* MgB4 (Pnma), ion: Mg, by: vacancy, directions: 1: a learned potential (on structures that it relaxed and DFT didn't) Em(V_Mg) along the lowest-barrier path (MLIP) 0.54 eV